Simulation summary

Compound; Symmetry; Method; Result
PbUTaS6; P-31c; r²SCAN+rVV10; VB1–VB2 splitting in the spin channel of the VBM 0.40 eV
La3ScTe6; Pnnm; r²SCAN+rVV10; "La 5d PDOS per atom integrated over occupied states 1.9; La 4f PDOS per atom integrated over occupied states 0.2; VBM-referenced center of mass of the occupied La 4f partial DOS -1.73 eV; Sc 3d PDOS per atom integrated over occupied states 1.7; VBM-referenced center of mass of the occupied Sc 3d partial DOS -2.43 eV; Te 5s PDOS per atom integrated over occupied states 1.7"
FrEuSiS4; P212121; r²SCAN+rVV10; volume magnetization μ0M 0.36 T
Ti₅MoPt₄; No. 123; r²SCAN; "ħω_p 3.94 eV; rms Fermi velocity ⟨v_F²⟩^(1/2) 3.11 ×10⁵ m/s; bulk resistivity × electron mean free path 11.4 ×10⁻¹⁶ Ω m²; ħω_p,min 2.92 eV; maximum Drude plasma frequency 4.36 eV; product of resistivity and electron mean free path along the most favourable axis 9.35 ×10⁻¹⁶ Ω m²"
Ba2Pt4AuGa3; P-4m2; r²SCAN; K0 99 GPa
LaMgAg₂Au₄; No. 166; r²SCAN; "real part ε1 of the complex permittivity for 633 nm light -12; dielectric loss factor ε″ at 633 nm wavelength 17"
Ba2RhPtIn4; Amm2; r²SCAN; resistivity × MFP, worst axis 23.9 ×10⁻¹⁶ Ω m²
UIBr₆; No. 12; r²SCAN+rVV10; formation energy from the elements -1.03 eV atom⁻¹